HfC (space group Fm-3m), Y on Hf's site; DFT (r2SCAN) (remark: not checked against measurements); solution energy (against bulk Y and bulk Hf): 2.16 eV
Ti2AlN (titanium aluminum nitride) (space group P6_3/mmc, no. 194), Cl bound to the N vacancy, Cl coordinated by 6 Ti, vacancy formation energy included, Cl referenced to Cl2 gas and removed N to elemental N; RPBE on rescaled r2SCAN geometries (remark: not checked against measurements); solution energy (without zero-point energy): 4.31 eV; solution energy (with zero-point energy from r2SCAN): 4.37 eV
Nb4N3 (niobium nitride) (space group I4/mmm, no. 139), Cl bound to the N vacancy, energetically preferred N site, Cl adjacent to 6 Nb and 8 N, includes forming the vacancy, Cl2 gas as the chlorine source, removed atom going to pure nitrogen; r2SCAN+rVV10 on rescaled r2SCAN geometries (remark: not checked against measurements); solution energy (without zero-point energy): 4.13 eV; solution energy (with zero-point energy from r2SCAN): 4.17 eV
W2C (tungsten carbide) (space group P-31m, no. 162), gallium substituting for tungsten, rich limits from the elemental reference phases or the onset of spontaneous vacancy formation, neglecting secondary compound phases; optB86b-vdW on r2SCAN geometries (remark: not checked against measurements); solution energy (W-rich, Ga from bulk Ga): 1.69 eV; solution energy (C-rich, Ga from bulk Ga): 1.61 eV
NiSi2 (nickel silicide) (space group Fm-3m, no. 225), rhodium substituting for nickel; RPBE on r2SCAN geometries (remark: not checked against measurements); solution energy (against bulk Rh and bulk Ni): -0.62 eV
ZrSi2 (zirconium silicide) (space group Cmcm, no. 63), iron substituting for silicon, lowest-energy inequivalent site; optB86b-vdW on r2SCAN geometries (remark: not checked against measurements); solution energy (against bulk Fe and bulk Si): 1.10 eV
Pd (space group Fm-3m, no. 225), Br–vacancy complex, Br coordination: 12 Pd, incl. E_f(vacancy), Br source: HBr, H2 released; r2SCAN+rVV10 on rescaled r2SCAN geometries (remark: not checked against measurements; run without spin, though r2SCAN would give the crystal moments); solution energy (without zero-point energy): 1.54 eV; solution energy (with zero-point energy from r2SCAN): 1.52 eV
TaN (tantalum nitride) (space group P-62m, no. 189), calcium substituting for tantalum, lowest of the nonequivalent sites, elemental-reference or zero-vacancy-energy bounds for the rich limits, equilibrium with other compounds disregarded; PBEsol on r2SCAN geometries (remark: not checked against measurements; may not be converged with the cell's size); solution energy (Ta-rich, Ca from bulk Ca): 0.58 eV; solution energy (N-rich, Ca from bulk Ca): -2.11 eV
additional Ni atom in porous low-k organosilicate (SiCOH) containing two CH3 groups for every three Si, charge state -1, EF at midgap, averaged over the lowest-energy site of each cell; r2SCAN+rVV10 on r2SCAN geometries (remark: not checked against measurements; the glass is a bond-switching model); solution energy (against bulk Ni): 5.11 eV; solution energy (against a free Ni atom): 0.26 eV
an extra Zr atom in amorphous Ru46W28N26, relaxed from the largest voids, mean over sites; PBEsol on r2SCAN geometries (remark: not checked against measurements; a learned potential made the glass); solution energy (against bulk Zr): -2.23 eV
an extra Sn atom in amorphous LaAlO3, charge +1, Fermi level at mid-gap, mean over cells' lowest sites; DFT (r2SCAN) (remark: not checked against measurements; a learned potential made the glass); solution energy (against bulk Sn): 1.62 eV; solution energy (against a free Sn atom): -1.51 eV
interstitial La in amorphous Cu50Ta50, optimized from starting points in the largest free-volume pockets, avg. over sites; PBEsol on r2SCAN geometries (remark: not checked against measurements; a learned potential made the glass); solution energy (against bulk La): 1.69 eV
intermetallic AuAl2 (space group Fm-3m, no. 225), iridium substituting for gold, rich limits from the elemental reference phases or the onset of spontaneous vacancy formation, neglecting secondary compound phases; PBEsol on r2SCAN geometries (remark: not checked against measurements); solution energy (Au-rich, Ir from bulk Ir): -0.89 eV; solution energy (Al-rich, Ir from bulk Ir): -2.25 eV
Ni2Al3 (space group P-3m1), Be on Al's site, the lowest of the inequivalent sites; PBEsol on r2SCAN geometries (remark: not checked against measurements); solution energy (against bulk Be and bulk Al): 0.93 eV
Mo2C (molybdenum carbide) (space group Pbcn, no. 60), rhodium substituting for carbon; PBEsol on r2SCAN geometries (remark: not checked against measurements); solution energy (against bulk Rh and diamond): 5.08 eV
MoC (molybdenum carbide) (space group P-6m2, no. 187), tin substituting for molybdenum; RPBE on r2SCAN geometries (remark: not checked against measurements); solution energy (against bulk Sn and bulk Mo): 5.28 eV
intermetallic Ru2Al3 (space group I4/mmm, no. 139), lithium substituting for aluminum, lowest of the nonequivalent sites, elemental-reference or zero-vacancy-energy bounds for the rich limits, equilibrium with other compounds disregarded; RPBE on r2SCAN geometries (remark: not checked against measurements); solution energy (Ru-rich, Li from bulk Li): 0.30 eV; solution energy (Al-rich, Li from bulk Li): 1.42 eV
TiAlN2 (titanium aluminum nitride) (space group I4_1/amd, no. 141), Br bound to the N vacancy, Br environment Al_3Ti_3N_10, vacancy formation included, chemical potentials: Br from Br2 gas, removed N from the pure element; DFT (r2SCAN) (remark: not checked against measurements); solution energy (without zero-point energy): 7.95 eV; solution energy (with zero-point energy): 7.99 eV
TiSi2 (titanium silicide) (space group Cmcm, no. 63), platinum substituting for titanium, rich limits from the elemental reference phases or the onset of spontaneous vacancy formation, neglecting secondary compound phases; optB86b-vdW on r2SCAN geometries (remark: not checked against measurements); solution energy (Ti-rich, Pt from bulk Pt): 2.62 eV; solution energy (Si-rich, Pt from bulk Pt): 0.92 eV
an extra P atom in amorphous Ru37Ta37N26, relaxed from the largest voids, mean over sites; RPBE on r2SCAN geometries (remark: not checked against measurements; a learned potential made the glass); solution energy (against bulk P): -0.15 eV
WN (tungsten nitride) (space group Pm-3m, no. 221), magnesium substituting for tungsten; PBEsol on r2SCAN geometries (remark: not checked against measurements); solution energy (against bulk Mg and bulk W): 1.41 eV
Si-rich hydrogenated amorphous silicon nitride (a-SiN:H, 13 at.% H, Si52N56H16 supercell), one Ar atom, most stable site in a single supercell, center 2.47 Å from the nearest unperturbed host atom, shortest guest–host distance d(Ar–H) = 2.62 Å; rev-vdW-DF2 on r2SCAN+rVV10 geometries (remark: not checked against measurements; the glass is a bond-switching model); solution energy (from the free gas, negative if bound): 0.04 eV
NbSi2 (niobium silicide) (space group P6_222, no. 180), gold at an interstitial site; DFT (r2SCAN) (remark: not checked against measurements); solution energy (against bulk Au): 4.02 eV
RuSi (ruthenium silicide) (space group Pm-3m, no. 221), lanthanum substituting for silicon; RPBE on r2SCAN geometries (remark: not checked against measurements); solution energy (against bulk La and bulk Si): 3.01 eV
Zr (space group P6_3/mmc, no. 194), yttrium substitutional; DFT (r2SCAN) (remark: not checked against measurements); solution energy (against bulk Y): 0.27 eV
Ta2AlC (tantalum aluminum carbide) (space group P6_3/mmc, no. 194), manganese substituting for aluminum; optB86b-vdW on r2SCAN geometries (remark: not checked against measurements); solution energy (against bulk Mn and bulk Al): 1.18 eV
RhSi (rhodium silicide) (space group Pnma, no. 62), yttrium substituting for rhodium, rich limits from the elemental reference phases or the onset of spontaneous vacancy formation, neglecting secondary compound phases; PBEsol on r2SCAN geometries (remark: not checked against measurements; may not be converged with the cell's size); solution energy (Rh-rich, Y from bulk Y): 2.68 eV; solution energy (Si-rich, Y from bulk Y): 0.91 eV
NbN (space group P-6m2), Pt on Nb's site, rich limits set by the pure elements or spontaneous vacancies, ignoring other compounds; RPBE on r2SCAN geometries (remark: not checked against measurements); solution energy (Nb-rich, Pt from bulk Pt): 4.32 eV; solution energy (N-rich, Pt from bulk Pt): 2.41 eV
one Co interstitial in carbon-doped oxide (SiCOH) with one in four bridges being CH2, charge state +2, EF at midgap, averaged over the lowest-energy site of each cell; PBEsol on r2SCAN geometries (remark: not checked against measurements; the glass is a bond-switching model); solution energy (against bulk Co): 5.99 eV; solution energy (against a free Co atom): 0.17 eV
TiN (space group Fm-3m), Sn on Ti's site, rich limits set by the pure elements or spontaneous vacancies, ignoring other compounds; DFT (r2SCAN) (remark: not checked against measurements); solution energy (Ti-rich, Sn from bulk Sn): 5.98 eV; solution energy (N-rich, Sn from bulk Sn): 3.77 eV
one Ti interstitial in carbon-doped oxide (SiCOH) with one in four bridges being CH2, in the 0 charge state, mean over the most stable site of each cell; r2SCAN+rVV10 on r2SCAN geometries (remark: not checked against measurements; the glass is a bond-switching model); solution energy (against bulk Ti): 1.96 eV; solution energy (against a free Ti atom): -2.91 eV
Pd2Si (palladium silicide) (space group P-62m, no. 189), lanthanum substituting for palladium, lowest-energy inequivalent site; RPBE on r2SCAN geometries (remark: not checked against measurements); solution energy (against bulk La and bulk Pd): 0.09 eV